Compound; System; Theory; Remark; ¹⁷O quadrupolar coupling constant C_Q [MHz]
InGaZnO4 in a low-density amorphous state at 5.53 g/cm³; "O atom (bonded to 1 In and 2 Ga; 3.05 Å from the defect) at interstitial H (charge -1; as H on metal; nearest metals Ga at 1.6 Å, Zn at 1.7 Å, Ga at 3.1 Å, Ga at 3.1 Å and Ga at 3.1 Å)"; LAK on r2SCAN geometries; "such values missed their lab check; a learned potential made the glass; usually not the lowest form at this charge"; 5.14